Simulation summary

When the etch step (*O)3SiF + NH3(g) → (*O)2SiF(NH2) + *OH (NH3 breaking the Si-O back bond) on α-cristobalite SiO2(101) surface with 4.9 single silanols/nm² (A_cell = 1.63 nm²) is calculated with RPBE//r²SCAN+rVV10 (remark: not checked against measurements), the E_ads of the reactant (negative if bound) is -0.47 eV, the ΔE (separated reactants → product) is 0.72 eV and the product energy relative to the separated reactants at the best site found is 0.69 eV.
When the etch step (*Si)3SiCl + Cl2(g) → (*Si)2SiCl2 + *SiCl (Cl2 breaking the Si-Si back bond) on Si(111) capped by a monolayer of Cl, one on each topmost Si (1.15 nm² slab cell) is calculated with RPBE//r²SCAN+rVV10 (remark: not checked against measurements), the reactant adsorption energy before reaction (negative means binding) is 0.11 eV.
When the reaction NH3(g) → NH2* + H* (dissociative adsorption; NH2 goes to the Si atom and H to the Ge atom) at the two atoms of one dimer (bare Si and bare Ge) on clean Si(001)-2x1 (in-plane supercell area 2.36 nm²) is calculated with r²SCAN+rVV10 (remark: not checked against measurements), the reactant adsorption energy (negative if bound) is -1.69 eV and the reaction energy ΔE, separated reactants → product is -1.96 eV.
We ran ωB97M-V//r²SCAN+rVV10 on the reaction O-H* + TaCl5 → O-TaCl4* + HCl (first ligand exchange) on hydroxyl-terminated α-Al2O3(0001), 15.3 bridging OH per nm² (in-plane supercell area 1.37 nm²) (remark: not checked against measurements) and found that its reactant adsorption energy (negative if bound) is -1.45 eV, its energy of reaction between isolated reactants and isolated products is -0.92 eV, its energy of the separated products relative to the separated reactants, at the best site found is -1.88 eV, its reaction energy ΔE, separated reactants → adsorbed products (before desorption) is -1.32 eV and its ΔE_des of the gaseous product is 0.40 eV.